formula; system; method; remark; result
Si(100)-(2×1):H with one H bonded to each Si of every dimer; "band of the rock of CH2 bonded to C and N (mixed with the rock of CH3 bonded to C; one mode per cell) at the reacting site after the step Si-H* + Hf(NEtMe)4 → Si-NEtMe* + HfH(NEtMe)3, A_cell = 1.2 nm²"; PBEsol; "not checked against measurements; the product may have lower forms"; infrared intensity (per cell, field normal to the surface) 1.4 km/mol
fluorinated α-Al2O3(0001), with 15.3 bridging F per nm²; "band of the Al-F stretch of F bonded to two Al (mixed with the skeletal bend at Al bonded to three F and three O; motion of the slab's own bonds; 20 modes per cell), A_cell = 1.4 nm²"; PBEsol; "not checked against measurements; rough, from few k-points"; infrared intensity (per cell, summed over both in-plane directions) 2000 km/mol
amorphous SiO2 with 4.1 OH per nm²; "band of the bend of OH bonded to Si (the highest in wavenumber of 4 such; one mode per cell) at the reacting site before the step O-H* + SiMe2(NMe2)2 → O-SiMe(NMe2)2* + CH4, 1.5 nm² cell"; PBEsol; "not checked against measurements; one small patch, and a learned potential made the glass"; infrared intensity (per cell, field normal to the surface) 21 km/mol
β-Si3N4(0001) with surface densities of 6.0 nm⁻² for NH2 and 6.0 nm⁻² for NH; band of the N-H stretch of hydrogen-bonded NH bonded to Hf and Si (one mode per cell) at the reacting site after the step N-H* + HfCp(NMe2)3 → N-Hf(C5H5)(NMe2)2* + HNMe2, A_cell = 1.5 nm²; rev-vdW-DF2; "not checked against measurements; the product may have lower forms"; infrared intensity (per cell, field normal to the surface) 46 km/mol
hydroxylated monoclinic HfO2(-111), with 2.3 terminal OH and 2.3 bridging OH per nm²; "band of the antisymmetric Hf-O stretch of O bonded to three Hf (mixed with the skeletal bend at Hf bonded to Cl and six O; one mode per cell) at the reacting site before the step O-HfCl3* + H2O → O-HfCl2(OH)* + HCl (earlier: HfCl4 binds at O-H and loses Cl as HCl), 1.3 nm² cell"; PBEsol; "not checked against measurements; rough, from few k-points"; infrared intensity (per cell, summed over both in-plane directions) 350 km/mol
(OH + H)/Ge(100)-(2×1) with one pair on every dimer and all pairs oriented alike along the row; "band of the bend of OH bonded to Ge (the higher in wavenumber of 2 such; one mode per cell) at the reacting site after the step O-H* + HfCl4 → O-HfCl3* + HCl, A_cell = 1.3 nm²"; r2SCAN+rVV10; "not checked against measurements; this method's intensities are noisy on Si and Ge, and weak ones by twofold or more; the product may have lower forms"; infrared intensity (per cell, field normal to the surface) 33 km/mol
bare Mo(110); band of the symmetric N-H stretch of NH2 bonded to two Mo (one mode per cell) at the reacting site after the step NH3 → NH2* + H* (NH3 dissociates at a bond to H), 1.1 nm² cell; r2SCAN+rVV10; "not checked against measurements; the product may have lower forms"; infrared intensity (per cell, field normal to the surface) 5.2 km/mol
amorphous Si2N2O with 1.7 NH2, 3.4 OH and 3.4 NH per nm²; "band of the Si-N stretch of NH2 bonded to Si (mixed with the motion of the slab's own bonds; antisymmetric Si-N stretch of NH bonded to two Si; 3 modes per cell), 1.2 nm² cell"; PBEsol; "not checked against measurements; one small patch, and a learned potential made the glass"; infrared intensity (per cell, field normal to the surface) 53 km/mol
clean (0001) surface of ruthenium; "band of the in-plane vibration of H bonded to three Ru (the higher in wavenumber of 2 such; one mode per cell) at the reacting site after the step EtSH → SEt* + H* (EtSH dissociates at a bond to H), A_cell = 1.0 nm²"; rev-vdW-DF2; "not checked against measurements; the product may have lower forms"; infrared intensity (per cell, field normal to the surface) 0.5 km/mol
AlN(10-10) with NH2 and H coadsorbed one per site on all first-layer Al and N atoms respectively; "band of the bend of NH bonded to three Al (the highest in wavenumber of 3 such; one mode per cell) at the reacting site after the step N-H* + HfCl4 → N-HfCl3* + HCl, A_cell = 0.9 nm²"; HSE06-D3(BJ); "not checked against measurements; the product may have lower forms"; infrared intensity (per cell, field normal to the surface) 0.1 km/mol
fluorinated β-Ga2O3(010), with 2.9 terminal F and 8.7 bridging F per nm²; "band of the antisymmetric Ga-F stretch of F bonded to two Ga (mixed with the skeletal bend at Ga bonded to two F and three O; 4 modes per cell), A_cell = 1.4 nm²"; r2SCAN+rVV10; "not checked against measurements; noisy force constants"; infrared intensity (per cell, field normal to the surface) 63 km/mol